Calculated properties

We ran rev-vdW-DF2 on 2H-molybdenum(IV) telluride (1 GPa) and found that its VRH shear modulus G is 35.97 GPa, its E_VRH is 86.67 GPa, its elastic tensor component C11 is 133.4 GPa, its elastic tensor component C12 is 34.72 GPa and its elastic tensor component C13 is 17.93 GPa. When molybdic anhydride (MoO3) [Cmcm, #63] (+3% (010) biaxial strain, out-of-plane dimension fixed) is calculated with rev-vdW-DF2, the E_strain is 28.31 meV atom⁻¹ and the mean in-plane normal stress in the tension-positive convention is 11.70 GPa.